Simulation summary

compound	case	method	remark	result
gaseous Mo(NtBu)H⁻	triplet, anion of: (tert-butylimido)hydridomolybdenum	ωB97X-D3(BJ)	a ground state's spin is unsure	Mo-N distance 1.740 Å; Mo-H distance (center to ligand) 1.831 Å; H-Mo-N angle 140 degrees
gaseous Mo(NCMe)2⁻	quartet, anion of: bis(acetonitrile)molybdenum	ωB97X-D3(BJ)	-	Mo-N distance (center to ligand) 2.019 Å; N-Mo-N angle 177 degrees
gas-phase reaction MoO2Br2 + SiH3NHSiH3 → MoO2(N(SiH3)2)Br + HBr	second reactant: a molecular model of an imide bridge; surface modeled: silicon nitride	ωB97X-D3(BJ)	-	Mo-N distance (new bond in the first product) 1.91 Å; Mo-N Mayer bond order (new bond in the first product) 0.97; Hirshfeld charge on the Mo in the first product 0.88 e; H-Br distance (new bond in the second product) 1.42 Å; H-Br Mayer bond order (new bond in the second product) 0.99
gaseous Mo(NtBu)2H2	name: bis(tert-butylimido)dihydridomolybdenum	ωB97X-D3(BJ)	-	Mo-N distance (center to ligand) 1.712 Å; Mo-H distance (center to ligand) 1.727 Å; H-Mo-H angle 126 degrees; smallest H-Mo-N angle 104 degrees; largest H-Mo-N angle 105 degrees; N-Mo-N angle 113 degrees